First-principles data

Compound, Case, Theory, Remark, Result
bare TiN(100) slab, "MoOF4 adsorbed on a full inhibitor layer of bis(dimethylamino)dimethylsilane (bound by SiMe2(NMe2)2 → SiC4H12N* + C2H6N*; 1.1 per nm²), lateral cell area 1.78 nm², under 10 Pa of gas", transition-state theory on r2SCAN+rVV10, not checked against measurements; its electronic state is in doubt; with estimated vibrations, "log10 of the equilibrium fractional coverage of the molecular (non-dissociated) precursor state at 400 °C, ignoring its reactions 0.0"
non-crystalline SiO2 with 4.1 surface OH groups per square nanometer, "tetrakis(dimethylamido)hafnium adsorbed on a full inhibitor layer of butylphosphonic acid (bound by BuPO3H2 + OH* → PC4H10O3* + H2O; 3.4 per nm²), lateral cell area 1.45 nm², under 10 Pa of gas", transition-state theory on optB88-vdW//r2SCAN+rVV10, not checked against measurements; one patch of a glass that a learned potential made; the slab has a lower form; with estimated vibrations, "log10 of the equilibrium fractional coverage of the molecular (non-dissociated) precursor state at 250 °C, ignoring its reactions -6.5"
non-crystalline HfO2 with 6.7 surface OH groups per square nanometer, "tetrakis(ethylmethylamido)hafnium adsorbed on a full inhibitor layer of (dimethylamino)trimethylsilane (bound by SiMe3(NMe2) + H* → SiC3H9* + C2H7N; 2.5 per nm²), lateral cell area 1.19 nm², under 10 Pa of gas", transition-state theory on rev-vdW-DF2//r2SCAN+rVV10, not checked against measurements; one patch of a glass that a learned potential made; with estimated vibrations, "log10 of the equilibrium fractional coverage of the molecular (non-dissociated) precursor state at 250 °C, ignoring its reactions -9.7"
"W (110), bare", "Mo(CO)6 adsorbed on a full inhibitor layer of 1,2,4-triazole (bound by triazole → C2H3N3*; 2.7 per nm²), lateral cell area 1.48 nm², under 10 Pa of gas", transition-state theory on optB88-vdW//r2SCAN+rVV10, not checked against measurements; with estimated vibrations, "log10 of the equilibrium fractional coverage of the molecular (non-dissociated) precursor state at 250 °C, ignoring its reactions -6.9"
"Ru (0001), bare", "tetrakis(dimethylamido)titanium adsorbed on a full inhibitor layer of acetylacetone (enol) (bound by Hacac → C5H7O2* + ½ H2; 2.5 per nm²), less one molecule per cell,, lateral cell area 1.57 nm², under 10 Pa of gas", transition-state theory on rev-vdW-DF2//r2SCAN+rVV10, not checked against measurements; with estimated vibrations, "log10 of the equilibrium fractional coverage of the molecular (non-dissociated) precursor state at 250 °C, ignoring its reactions -8.4"
amorphous Si3N4 with surface densities of 4.3 NH2 and 4.3 NH per nm², "(1,3-cyclohexadiene)(p-cymene)ruthenium adsorbed on a full inhibitor layer of acetylacetone (enol) (bound by Hacac + NH2* → C5H7O2* + NH3; 3.4 per nm²), less one molecule per cell,, lateral cell area 1.16 nm², under 10 Pa of gas", transition-state theory on rev-vdW-DF2//r2SCAN+rVV10, not checked against measurements; crowded by its periodic images; one patch of a glass that a learned potential made; the slab has a lower form; with estimated vibrations, "log10 of the equilibrium fractional coverage of the molecular (non-dissociated) precursor state at 250 °C, ignoring its reactions -8.8"
non-crystalline Al2O3 with 7.2 surface OH groups per square nanometer, "H2 adsorbed on a full inhibitor layer of acetic acid (bound by AcOH + OH* → C2H3O2* + H2O; 5.4 per nm²), lateral cell area 1.11 nm², under 10 Pa of gas", transition-state theory on rev-vdW-DF2//r2SCAN+rVV10, r2SCAN+rVV10 missed its lab check on layers' densities and losses; one patch of a glass that a learned potential made; the reference surface relaxed to a lower form; the slab has a lower form, "log10 of the equilibrium fractional coverage of the molecular (non-dissociated) precursor state at 250 °C, ignoring its reactions -7.9"
"Cu (111), bare", "tetrakis(ethylmethylamido)hafnium adsorbed on a full inhibitor layer of acetylacetone (enol) (bound by Hacac → C5H7O2* + ½ H2; 2.7 per nm²), lateral cell area 1.48 nm², under 10 Pa of gas", transition-state theory on rev-vdW-DF2//r2SCAN+rVV10, "not checked against measurements; the inhibitors move aside, over an unknown barrier; with estimated vibrations", "log10 of the equilibrium fractional coverage of the molecular (non-dissociated) precursor state at 250 °C, ignoring its reactions -7.8"